{"formula": "cesium silver chloride CsAg₃Cl₄", "sg": "Cmmm, #65", "xc": "r²SCAN+SOC", "valence spin splitting [meV]": 0.00, "valence spin splitting coefficient α [eV Å]": 0.00, "conduction spin splitting [meV]": 0.00, "conduction spin splitting coefficient α [eV Å]": 0.00}
{"formula": "C₁₆H₁₂Cl₂HgN₄O₂", "sg": "P1̄, #2", "xc": "r²SCAN+SOC", "valence spin splitting [meV]": 0.00, "valence spin splitting coefficient α [eV Å]": 0.00, "conduction spin splitting [meV]": 0.00, "conduction spin splitting coefficient α [eV Å]": 0.00}
{"formula": "AgBS₂O₈", "sg": "P4/ncc, #130", "xc": "r²SCAN+SOC", "valence spin splitting [meV]": 0.00, "valence spin splitting coefficient α [eV Å]": 0.00, "conduction spin splitting [meV]": 0.00, "conduction spin splitting coefficient α [eV Å]": 0.00}
{"formula": "potassium cerium silver sulfide KCe₂Ag₃S₆", "sg": "C2/m, #12", "xc": "r²SCAN+SOC", "valence spin splitting [meV]": 0.00, "valence spin splitting coefficient α [eV Å]": 0.00, "conduction spin splitting [meV]": 0.00, "conduction spin splitting coefficient α [eV Å]": 0.00}
{"formula": "C4H6O4Zn", "sg": "P21/c", "xc": "r²SCAN+SOC", "valence spin splitting [meV]": 0.00, "valence spin splitting coefficient α [eV Å]": 0.00, "conduction spin splitting [meV]": 0.00, "conduction spin splitting coefficient α [eV Å]": 0.00}
{"formula": "rubidium hafnium molybdenum nitride Rb₂HfMoN₄", "sg": "I4̄, #82", "xc": "r²SCAN+SOC", "valence spin splitting [meV]": 0.00, "conduction spin splitting [meV]": 0.00}
{"formula": "C₁₈H₁₇FO₂S", "sg": "P1̄, #2", "xc": "r²SCAN+SOC", "valence spin splitting [meV]": 0.00, "valence spin splitting coefficient α [eV Å]": 0.00, "conduction spin splitting [meV]": 0.00, "conduction spin splitting coefficient α [eV Å]": 0.00}
{"formula": "gold iodide AuI₃", "sg": "P1̄, #2", "xc": "r²SCAN+SOC", "valence spin splitting [meV]": 0.00, "valence spin splitting coefficient α [eV Å]": 0.00, "conduction spin splitting [meV]": 0.00, "conduction spin splitting coefficient α [eV Å]": 0.00}
{"formula": "Rb₂KSbS₄", "sg": "I4̄2m, #121", "xc": "r²SCAN+SOC", "valence spin splitting [meV]": 0.00, "conduction spin splitting [meV]": 0.00}
{"formula": "AuAsS₄", "sg": "P1̄, #2", "xc": "r²SCAN+SOC", "valence spin splitting [meV]": 0.00, "valence spin splitting coefficient α [eV Å]": 0.00, "conduction spin splitting [meV]": 0.00, "conduction spin splitting coefficient α [eV Å]": 0.00}
{"formula": "Ba₃VBS₇", "sg": "Pnma, #62", "xc": "r²SCAN+SOC", "valence spin splitting [meV]": 0.00, "valence spin splitting coefficient α [eV Å]": 0.00, "conduction spin splitting [meV]": 0.00, "conduction spin splitting coefficient α [eV Å]": 0.00}
{"formula": "Ba₂InAsTe₅", "sg": "Cmc2₁, #36", "xc": "r²SCAN+SOC", "valence spin splitting [meV]": 130, "conduction spin splitting [meV]": 12, "conduction spin splitting coefficient α [eV Å]": 0.60}
{"formula": "YO(NO₃)", "sg": "Pcca, #54", "xc": "r²SCAN+SOC", "valence spin splitting [meV]": 0.00, "valence spin splitting coefficient α [eV Å]": 0.00, "conduction spin splitting [meV]": 0.00, "conduction spin splitting coefficient α [eV Å]": 0.00}
{"formula": "ordered K₀.₂₅Na₀.₇₅F", "sg": "Cmmm, #65", "xc": "r²SCAN+SOC", "valence spin splitting [meV]": 0.00, "valence spin splitting coefficient α [eV Å]": 0.00, "conduction spin splitting [meV]": 0.00, "conduction spin splitting coefficient α [eV Å]": 0.00}
{"formula": "C₁₅H₁₀Br₂O", "sg": "P1̄, #2", "xc": "r²SCAN+SOC", "valence spin splitting [meV]": 0.00, "valence spin splitting coefficient α [eV Å]": 0.00, "conduction spin splitting [meV]": 0.00, "conduction spin splitting coefficient α [eV Å]": 0.00}
{"formula": "orthorhombic SiAs2", "sg": "Pbam", "xc": "r²SCAN+SOC", "valence spin splitting [meV]": 0.00, "valence spin splitting coefficient α [eV Å]": 0.00, "conduction spin splitting [meV]": 0.00, "conduction spin splitting coefficient α [eV Å]": 0.00}